Simulation summary

Calculations on adsorbed AlBr on W(110) with detailed balance with unit sticking on RPBE//rev-vdW-DF2 (remark: the same calculation in rev-vdW-DF2 missed its lab check on binding energies) yield a base-10 logarithm of the desorption rate constant in s⁻¹ at 200 °C of -10.2, a base-10 logarithm of the desorption rate constant in s⁻¹ at 300 °C of -5.7 and a base-10 logarithm of the desorption rate constant in s⁻¹ at 400 °C of -2.6. With detailed balance with unit sticking on rev-vdW-DF2, we obtain for adsorbed N₂ on Rh(111) (remark: this method missed its lab check on binding energies) a base-10 logarithm of the desorption rate constant in s⁻¹ at 200 °C of 9.1, a base-10 logarithm of the desorption rate constant in s⁻¹ at 300 °C of 10.1 and a base-10 logarithm of the desorption rate constant in s⁻¹ at 400 °C of 10.8. With detailed balance with unit sticking on r2SCAN+rVV10//rev-vdW-DF2, we obtain for cyclo[C(CH2CH3)CH2CH2CH2CH] adsorbed on Co(0001) (remark: the same calculation in rev-vdW-DF2 missed its lab check on binding energies) a base-10 logarithm of the desorption rate constant in s⁻¹ at 200 °C of 4.0, a base-10 logarithm of the desorption rate constant in s⁻¹ at 300 °C of 6.5 and a base-10 logarithm of the desorption rate constant in s⁻¹ at 400 °C of 8.2. With detailed balance with unit sticking on r2SCAN+rVV10//rev-vdW-DF2, we obtain for Al(CH₃)₃ adsorbed on the Al/Co-terminated CoAl(110) surface (remark: the same calculation in rev-vdW-DF2 missed its lab check on binding energies; some starts fell apart, so it may be short-lived; the slab's lower magnetic state isn't used) a base-10 logarithm of the desorption rate constant in s⁻¹ at 200 °C of 1.2, a base-10 logarithm of the desorption rate constant in s⁻¹ at 300 °C of 4.2 and a base-10 logarithm of the desorption rate constant in s⁻¹ at 400 °C of 6.3. With detailed balance with unit sticking on RPBE//rev-vdW-DF2, we obtain for adsorbed AlI on Mo(110) (remark: the same calculation in rev-vdW-DF2 missed its lab check on binding energies) a base-10 logarithm of the desorption rate constant in s⁻¹ at 200 °C of -8.6, a base-10 logarithm of the desorption rate constant in s⁻¹ at 300 °C of -4.4 and a base-10 logarithm of the desorption rate constant in s⁻¹ at 400 °C of -1.4. Calculations on MoI4 adsorbed on Si-terminated Mo3Si(110) with detailed balance with unit sticking on rev-vdW-DF2 (remark: this method missed its lab check on binding energies) yield a base-10 logarithm of the desorption rate constant in s⁻¹ at 200 °C of -23.5, a base-10 logarithm of the desorption rate constant in s⁻¹ at 300 °C of -16.2 and a base-10 logarithm of the desorption rate constant in s⁻¹ at 400 °C of -11.1. Calculations on cyclo[CH(SiI₃)CHCHCHCH] bound to the Si termination of MnP-type RhSi(011) (indexed with b < a < c) with detailed balance with unit sticking on r2SCAN+rVV10//rev-vdW-DF2 (remark: the same calculation in rev-vdW-DF2 missed its lab check on binding energies) yield a base-10 logarithm of the desorption rate constant in s⁻¹ at 200 °C of -2.3, a base-10 logarithm of the desorption rate constant in s⁻¹ at 300 °C of 1.6 and a base-10 logarithm of the desorption rate constant in s⁻¹ at 400 °C of 4.3. Calculations on HiPr-amd adsorbed on Ni/Si-terminated NiSi(111) (HiPr-amd: N,N'-diisopropylacetamidine) with detailed balance with unit sticking on r2SCAN+rVV10//rev-vdW-DF2 (remark: the same calculation in rev-vdW-DF2 missed its lab check on binding energies) yield a base-10 logarithm of the desorption rate constant in s⁻¹ at 200 °C of -7.1, a base-10 logarithm of the desorption rate constant in s⁻¹ at 300 °C of -2.2 and a base-10 logarithm of the desorption rate constant in s⁻¹ at 400 °C of 1.2.